Simulation summary

At the optB88-vdW//rev-vdW-DF2 level, the reaction Al(CH3)3* → Al(CH3)2* + CH3* on Rh(111) precovered with 1.3 hfac per nm² (1.57 nm² cell, hfac: hexafluoroacetylacetonate) (remark: the same calculation in rev-vdW-DF2 missed its lab check on clean surfaces' barriers; an adsorbed state may be short-lived) shows an E_a from the adsorbed reactant of 0.08 eV.